{"compound": "AlN(1 1 1) surface", "space_group": "F-43m", "system": "stepped cleavage, slab 20.2 Å thick, in-plane lattice vectors of 6.18 and 6.18 Å at 60° to each other, nitrogen atom 0.82 Å deeper than the top atom of one face", "method": "DFT-r2SCAN", "remark": "may depend on the slab's thickness", "net Bader charge [e]": -2.36, "minimum N-Al distance [angstrom]": 1.852}